Computed values

Q: What does r2SCAN give for Zn-doped 3C-SiC (F-43m, 7.6×10²⁰ cm⁻³, 1.56% of C sites substituted) (non-SOC calculation, ordered array of neutral impurities, host at its undoped r2SCAN lattice constants) (remark: not checked against measurements)?
A: The theoretical mean energy of the minority-spin Zn p level in the gap (above the valence band edge) is 1.80 eV, the theoretical bottom of the minority-spin Zn p level in the gap (above the valence band edge) is 1.55 eV, the theoretical top of the minority-spin Zn p level in the gap (above the valence band edge) is 2.07 eV, the filling of the minority-spin Zn p level in the gap is 52 % and the share on Zn of the minority-spin Zn p level in the gap is 28 %.